Computed values

According to DFT-r2SCAN, Pt_La in rhombohedral lanthanum aluminate (space group R-3c, No. 167) (remark: the spin is unsure) has a local moment on the Pt atom (charge 0, in its PAW sphere) of 0.60 μB and a local moment on the Pt atom (charge -2, in its PAW sphere) of 0.76 μB.